Computed values

[DFT-HSE06] AlSb (#216), Ge_Sb, charge state -1: d_Ge–Al (4 nearest Al) = 2.48 Å, k_stretch(Ge–Al) for the 4 nearest Al atoms = 6.0 eV/Å²